Task: estimate the r2SCAN result for Si at the Σ5 (210)[001] symmetric tilt boundary in body-centred cubic W (areal solute density 1.11 atoms/nm²) (remark: this method missed its lab check).
Answer: lowest segregation energy E_seg,min with respect to the most stable solute site in bulk W (negative if bound) -2.30 eV